gas-phase reaction Zr(OMe)4(NH3) → Zr(OMe)4 + NH3
functional: a collision-limit estimate on CCSD(T)//PBE0-D3(BJ)
remark: not checked against measurements
log10 of an upper bound on the high-pressure rate constant in s⁻¹ (200 °C): 10.3
log10 of an upper bound on the high-pressure rate constant in s⁻¹ (300 °C): 11.3
log10 of an upper bound on the high-pressure rate constant in s⁻¹ (400 °C): 12.0